{"compound": "hydrogen-passivated Si(100)-2×1 surface with one hydrogen atom on each dimer atom", "system": "etch step (*Si)SiBr3 + HBr(g) → *SiH + SiBr4(g) (HBr breaking the last Si-Si back bond; once the site has reacted with 2 HBr), A_cell = 1.18 nm²", "method": "HSE06-D3(BJ)//r2SCAN+rVV10", "remark": "its k-points omit Γ, so the gap may be too wide", "calculated gap of the thin slab with its surface states (before the step) [eV]": 2.24, "highest occupied level of the slab (before the step, relative to vacuum) [eV]": -5.80, "lowest unoccupied level of the slab (before the step, relative to vacuum) [eV]": -3.57, "calculated gap of the thin slab with its surface states (at the transition state) [eV]": 1.50}
{"compound": "a-SiO2 with Si-CH3 species at an areal density of 4.1 nm⁻²", "system": "etch step (*O)2Si(CH3)2 + HF(g) + H2O(g) → (*O)2SiF(CH3) + CH4(g) + H2O(g) (HF replacing CH3, with H2O as the proton's relay), Si site, starting coordination 2 O (1.64, 1.65 Å) + 2 C (1.84, 1.85 Å), rupture of the 1.85 Å bond, lateral cell area 1.45 nm²", "method": "HSE06-D3(BJ)//r2SCAN+rVV10", "remark": "may include the release of crowding strain; one patch of a glass that a learned potential made; one site of one small amorphous model", "calculated gap of the thin slab with its surface states (after the step, with any gaseous product gone) [eV]": 7.46, "highest occupied level of the slab (after the step, with any gaseous product gone, relative to vacuum) [eV]": -8.58, "lowest unoccupied level of the slab (after the step, with any gaseous product gone, relative to vacuum) [eV]": -1.13}